Formula & Case & Functional & Remark & Formation energy of the initial state from the neutral dangling bond and gas-phase NH$_{3}$ [eV] & Saddle-point energy relative to the neutral dangling bond and NH$_{3}$ at infinite separation [eV] \\
\hline
Si-centred dangling bond with mixed Si₂Ge back-bonding in HfO$_{2}$/SiO$_{2}$/Si$_{0.75}$Ge$_{0.25}$(001) strained to Si & 0.4 Å into the Si0.75Ge0.25 from interface 1, the upper (001) face of Si0.75Ge0.25 against SiO2, total charge 0, reaction: Si• + NH3 → Si-NH2 + H & r2SCAN+rVV10 & one path at one site in one model; the bonds that change differ from those named; the released atom ends up bonded, not free; not checked against measurements & -1.01 & 0.40 \\